When the manganese iron silicide Mn₂FeSi (space group I4/mmm) is calculated with PBEsol+SOC (remark: doubtful), the DOS near EF (about ±0.2 eV) is 0.857 states/eV per atom, the largest atomic spin magnetic moment is 2.356 Bohr magnetons and the maximum absolute local orbital moment is 0.014 Bohr magnetons.
When the molybdenum nitride Mo₂N (space group P4₂/mnm) is calculated with DFT-PBEsol, the DOS near EF (about ±0.2 eV) is 0.708 states/eV per atom.
We ran DFT-PBEsol on Ru₃CoPtNi intermetallic (space group P4mm) (on the lattice of Fe3CoPtNi) and found that its DOS near EF (about ±0.2 eV) is 1.201 states/eV per atom, its spin polarization around the Fermi energy is -6.77 % and its largest atomic spin magnetic moment is 0.967 Bohr magnetons.
When delta-Ni₂Al₃ (+4.5% shear strain between [1-100] and [11-20]) is calculated with rSCAN, the DOS near EF (about ±0.2 eV) is 0.244 states/eV per atom.
When Sc3CoAl3Ge2 (space group P-62m) is calculated with DFT-HSE06, the DOS near EF (about ±0.2 eV) is 0.222 states/eV per atom.
When ReCo₃ intermetallic (space group P6₃/mmc) (on the lattice of ReIr3) is calculated with DFT (LDA) (remark: doubtful), the DOS near EF (about ±0.2 eV) is 1.247 states/eV per atom.
When AgIn₅ intermetallic (space group Cmmm) (-0.8% biaxial strain in the (100) plane) is calculated with vdW-DF-cx, the DOS near EF (about ±0.2 eV) is 0.432 states/eV per atom.
When the iron selenide Fe₃Se (space group Cmcm) is calculated with DFT-PBEsol, the DOS near EF (about ±0.2 eV) is 0.892 states/eV per atom, the spin polarization around the Fermi energy is -20.21 %, the GH is 56.91 GPa, the modulus of elasticity (Hill average) is 151.2 GPa, the largest atomic spin magnetic moment is 2.701 Bohr magnetons and the νH is 0.329.